DFT results

Crystal & Theory & Remark & Result & measured \\
\hline
film of monoclinic Sr2B2O5 (001) on cubic Si (110) & r2SCAN+rVV10 & - & work per unit area to separate the interface into two free surfaces 1.34 J/m^2; shortest distance across the interface 1.82 Å; interfacial dipole -4.21 eV & - \\
film of orthorhombic TiGe2 (111) on fcc Al (100), lattice match 3 & r2SCAN+rVV10 & - & work per unit area to separate the interface into two free surfaces 1.55 J/m^2; shortest distance across the interface 2.44 Å; ΔΦ (TiGe2 relative to Al) 0.164 eV & - \\
film of trigonal Tm2O2S (0001) on cubic Cs2PtCl6 (111) & r2SCAN+rVV10 & - & work per unit area to separate the interface into two free surfaces 0.391 J/m^2; shortest distance across the interface 3.20 Å; interfacial dipole 0.825 eV & - \\
film of tetragonal BiOCl (001) on cubic Ge (100) & r2SCAN+rVV10 & - & work per unit area to separate the interface into two free surfaces 0.408 J/m^2; shortest distance across the interface 2.72 Å; interfacial dipole -0.0213 eV & - \\
film of hexagonal Nb4AlC3 (0001) on fcc Cu (110), lattice match 3 & r2SCAN+rVV10 & - & work per unit area to separate the interface into two free surfaces 3.78 J/m^2; shortest distance across the interface 2.44 Å; ΔΦ (Nb4AlC3 relative to Cu) 0.0769 eV & - \\
film of tetragonal Ba2ZnN2 (101) on monoclinic CaTiSiO5 (100) & r2SCAN+rVV10 & - & work per unit area to separate the interface into two free surfaces 0.615 J/m^2; shortest distance across the interface 2.35 Å; interfacial dipole -2.33 eV & - \\
film of orthorhombic Ca3AsN (110) on hexagonal ZnO (0001)A & r2SCAN+rVV10 & - & work per unit area to separate the interface into two free surfaces 2.16 J/m^2; shortest distance across the interface 1.99 Å; interfacial dipole -1.63 eV & - \\
film of 2H-AgAlO2 (11-20) on α-BiNbO4 (100) & r2SCAN+rVV10 & - & work per unit area to separate the interface into two free surfaces 1.41 J/m^2; shortest distance across the interface 1.85 Å; interfacial dipole -0.309 eV & - \\
Pt (111)–rock salt-structured MgO (001) interface & r2SCAN+rVV10 & this method failed a lab check: a work of adhesion's change between two substrates & reversible work per unit area to separate the interface into two free surfaces 1.02 J/m^2; metal–substrate work of adhesion Wa (not exceeding 2σ_metal) 1.02 J/m^2; contact angle (CA) 121 ° & Pt on MgO: work of adhesion 1.51 J/m² ((100) face, solid metal particles, ultrahigh vacuum, GISAXS particle shape) \\
film of half-Heusler VFeSb (110) on monoclinic HfO2 (10-1) & r2SCAN+rVV10 & - & work per unit area to separate the interface into two free surfaces 1.58 J/m^2; shortest distance across the interface 1.79 Å; interfacial dipole 0.515 eV & - \\
P4/mmm MnPt(001) on Fm-3m Cu(100) & r2SCAN+rVV10 & - & work per unit area to separate the interface into two free surfaces 3.51 J/m^2; shortest distance across the interface 2.44 Å; ΔΦ (MnPt relative to Cu) 0.579 eV & - \\
Ni (111)–rhombohedral oxyfluoride-structured YOF (0001) interface & r2SCAN+rVV10 & this method failed a lab check: a work of adhesion's change between two substrates & reversible work per unit area to separate the interface into two free surfaces 0.570 J/m^2; metal–substrate work of adhesion Wa (not exceeding 2σ_metal) 0.569 J/m^2; contact angle (CA) 140 ° & - \\
I4/mcm Nb5Si3(110) on Fm-3m DyH2(110) & r2SCAN+rVV10 & - & work per unit area to separate the interface into two free surfaces 2.28 J/m^2; shortest distance across the interface 1.95 Å; ΔΦ (Nb5Si3 relative to DyH2) 2.21 eV & - \\
film of α-Pa (110) on C15 NdPt2 (111) & r2SCAN+rVV10 & - & work per unit area to separate the interface into two free surfaces 3.06 J/m^2; shortest distance across the interface 2.79 Å; ΔΦ (Pa relative to NdPt2) -0.307 eV & - \\
film of fcc Au (100) on orthorhombic BaTiO3 (100) & r2SCAN+rVV10 & this method failed a lab check: work of separation & work per unit area to separate the interface into two free surfaces 0.992 J/m^2 & - \\
film of cubic AlP (110) on monoclinic La2Si2O7 (011) & r2SCAN+rVV10 & - & work per unit area to separate the interface into two free surfaces 1.19 J/m^2; shortest distance across the interface 1.82 Å; interfacial dipole 3.37 eV & - \\